MgAuBiTe3 (magnesium gold bismuth telluride) (space group P21/m, #11), substitutional cadmium impurity at the magnesium site, 1-in-4 replacement
functional: HSE06
density of states within about 0.4 eV of the Fermi energy: 0.198 states/eV per atom

intermetallic NbPd (space group C2/m, #12)
functional: HSE06
density of states within about 0.2 eV of the Fermi energy: 0.520 states/eV per atom
avg. Fermi velocity v_F: 5.313 10⁵ m/s